amorphous indium gallium zinc oxide with an atomic ratio of In:Ga:Zn = 1:1:4, Zn atom (bonded to 5 O; 3.94 Å from the defect) at interstitial H (charge -1; as a hydroxyl; nearest metals Zn at 2.2 Å, Zn at 2.4 Å, Zn at 2.4 Å, Ga at 2.6 Å and In at 2.9 Å) by LAK on r²SCAN geometries (remark: such values missed their lab check; a learned potential made the glass; it may ionize in a larger cell; metals trap two of the electrons, and in HSE06 such forms are almost never as stable as charge +1) => C_Q(⁶⁷Zn) -26.7 MHz
indium zinc oxide (amorphous, 1 In per 1 Zn), Zn atom (bonded to 4 O at 1.89 to 2.04 Å) (the lower in coupling of 2 such), defect-free quenched configuration #1 by r²SCAN with semicore states (remark: such values missed their lab check; a learned potential made the glass) => C_Q(⁶⁷Zn) -23.9 MHz
amorphous indium gallium zinc oxide with an atomic ratio of In:Ga:Zn = 2:1:3, Zn atom (bonded to 4 O; 2.33 Å from the defect) at interstitial H (charge +1; as a hydroxyl; nearest metals Zn at 2.3 Å, In at 2.3 Å, Zn at 2.4 Å, Ga at 2.7 Å and Zn at 3.0 Å) by HSE06 on r²SCAN geometries (remark: such values missed their lab check; a learned potential made the glass) => C_Q(⁶⁷Zn) -14.5 MHz
amorphous indium gallium zinc oxide with an atomic ratio of In:Ga:Zn = 5:1:6, Zn atom (bonded to 4 O; 3.62 Å from the defect) at an O vacancy (charge 0; the missing O was bonded to 2 In, 1 Ga and 1 Zn; nearest metals Ga at 1.6 Å, In at 1.8 Å, Zn at 2.3 Å, In at 2.7 Å and In at 3.5 Å) by LAK on r²SCAN geometries (remark: such values missed their lab check; a learned potential made the glass) => C_Q(⁶⁷Zn) -20.6 MHz
gallium zinc oxide (amorphous, 1 Ga per 1 Zn), Zn atom (bonded to 4 O; 2.24 Å from the defect) at an O vacancy (charge +2; the missing O was bonded to 1 Ga and 3 Zn; nearest metals Ga at 2.1 Å, Zn at 2.2 Å, Zn at 2.2 Å, Zn at 2.2 Å and Ga at 3.0 Å) by r2SCAN (remark: such values missed their lab check; a learned potential made the glass; includes a lasting rearrangement of the glass) => C_Q(⁶⁷Zn) -18.0 MHz, asymmetry η$_Q$ of the quadrupole coupling tensor 0.56
amorphous InGaZnO4 of low density (5.53 g/cm³), Zn atom (bonded to 4 O at 1.91 to 2.09 Å), defect-free, quenched sample 2 by LAK on r²SCAN geometries (remark: such values missed their lab check; a learned potential made the glass) => C_Q(⁶⁷Zn) 24.2 MHz
amorphous In-Ga-Zn oxide (In:Ga:Zn = 4:2:3), Zn atom (bonded to 4 O; 3.85 Å from the defect) at interstitial H (charge +1; as a hydroxyl; nearest metals In at 2.6 Å, In at 2.7 Å, Zn at 2.9 Å, In at 3.2 Å and In at 3.3 Å) by r2SCAN (remark: such values missed their lab check; a learned potential made the glass) => C_Q(⁶⁷Zn) -14.4 MHz, asymmetry η$_Q$ of the quadrupole coupling tensor 0.32
amorphous indium gallium zinc oxide with an atomic ratio of In:Ga:Zn = 1:1:2, Zn atom (bonded to 5 O; 3.51 Å from the defect) at an O vacancy (charge +2; the missing O was bonded to 2 In and 2 Zn; nearest metals Zn at 2.0 Å, In at 2.4 Å, In at 2.4 Å, Zn at 3.0 Å and Ga at 3.4 Å) by LAK on r²SCAN geometries (remark: such values missed their lab check; a learned potential made the glass; includes a lasting rearrangement of the glass) => C_Q(⁶⁷Zn) -21.2 MHz
amorphous In-Zn oxide (In:Zn = 1:3), Zn atom (bonded to 4 O at 1.91 to 2.13 Å), defect-free, quenched sample 3 by r2SCAN (remark: such values missed their lab check; a learned potential made the glass) => C_Q(⁶⁷Zn) 20.3 MHz, asymmetry η$_Q$ of the quadrupole coupling tensor 0.72
amorphous indium gallium zinc oxide with an atomic ratio of In:Ga:Zn = 1:3:6, Zn atom (bonded to 4 O; to 5 O without the defect; 2.39 Å from the defect) at an O vacancy (charge +2; the missing O was bonded to 1 Ga and 3 Zn; nearest metals Zn at 2.1 Å, Zn at 2.4 Å, Ga at 2.5 Å, Ga at 2.9 Å and Zn at 3.2 Å) by LAK on r²SCAN geometries (remark: such values missed their lab check; a learned potential made the glass; the structure isn't a minimum in HSE06; includes a lasting rearrangement of the glass) => C_Q(⁶⁷Zn) 10.2 MHz
gallium zinc oxide (amorphous, 1 Ga per 5 Zn), Zn atom (bonded to 3 O; to 4 O without the defect; 1.89 Å from the defect) at an O vacancy (charge +2; the missing O was bonded to 4 Zn; nearest metals Zn at 1.9 Å, Zn at 2.4 Å, Zn at 2.7 Å, Zn at 2.8 Å and Ga at 3.1 Å) by HSE06 on r²SCAN geometries (remark: such values missed their lab check; a learned potential made the glass; includes a lasting rearrangement of the glass) => C_Q(⁶⁷Zn) 51.2 MHz
amorphous In-Ga-Zn oxide (In:Ga:Zn = 5:1:3), Zn atom (bonded to 5 O; 2.24 Å from the defect) at an O vacancy (charge +2; the missing O was bonded to 2 In and 1 Zn; nearest metals Zn at 2.2 Å, In at 2.3 Å, In at 2.7 Å, Zn at 3.2 Å and In at 3.3 Å) by HSE06 on r²SCAN geometries (remark: such values missed their lab check; a learned potential made the glass) => C_Q(⁶⁷Zn) -23.7 MHz
amorphous In-Ga-Zn oxide (In:Ga:Zn = 2:1:1), Zn atom (bonded to 4 O; 3.05 Å from the defect) at an O vacancy holding one H (charge -1; as H on metal; the missing O was bonded to 3 In and 1 Zn; nearest metals In at 2.0 Å, In at 2.1 Å, Zn at 2.3 Å, In at 2.5 Å and Zn at 3.3 Å) by LAK on r²SCAN geometries (remark: such values missed their lab check; a learned potential made the glass; it may ionize in a larger cell; metals trap two of the electrons, and in HSE06 such forms are almost never as stable as charge +1; includes a lasting rearrangement of the glass) => C_Q(⁶⁷Zn) 24.0 MHz
gallium zinc oxide (amorphous, 1 Ga per 2 Zn), Zn atom (bonded to 4 O; 3.42 Å from the defect) at an O vacancy (charge +2; the missing O was bonded to 4 Zn; nearest metals Zn at 2.2 Å, Zn at 2.6 Å, Zn at 3.0 Å, Ga at 3.1 Å and Zn at 3.2 Å) by r2SCAN (remark: such values missed their lab check; a learned potential made the glass) => C_Q(⁶⁷Zn) 17.9 MHz, asymmetry η$_Q$ of the quadrupole coupling tensor 0.56
gallium zinc oxide (amorphous, 2 Ga per 1 Zn), Zn atom (bonded to 5 O; 3.75 Å from the defect) at an O vacancy (charge 0; the missing O was bonded to 3 Ga; nearest metals Ga at 1.6 Å, Ga at 1.7 Å, Ga at 2.4 Å, Ga at 2.8 Å and Zn at 3.1 Å) by r2SCAN (remark: such values missed their lab check; a learned potential made the glass; includes a lasting rearrangement of the glass) => C_Q(⁶⁷Zn) 28.9 MHz, asymmetry η$_Q$ of the quadrupole coupling tensor 0.24
amorphous In-Ga-Zn oxide (In:Ga:Zn = 3:1:1), Zn atom (bonded to 4 O at 1.92 to 2.01 Å), defect-free, quenched sample 4 by HSE06 on r²SCAN geometries (remark: such values missed their lab check; a learned potential made the glass) => C_Q(⁶⁷Zn) -19.0 MHz